We ran RPBE on r2SCAN geometries on interstitial Fe in Ti2AlN (space group P63/mmc) and found that its μ(Fe) is 1.42 Bohr magnetons.